{"compound": "HfVSi", "space_group": "P-62m", "method": "WC", "DOS within ~0.2 eV of EF [states/eV per atom]": 0.951, "near-EF spin polarization [%]": 56.24, "highest spin moment of any atom [Bohr magnetons]": 0.630}
{"compound": "tetragonal Pd-Al compound Pd₈Al", "space_group": "I4/mmm", "system": "P = 1.5 GPa", "method": "DFT-r2SCAN", "volume per atom [Å³/atom]": 14.6}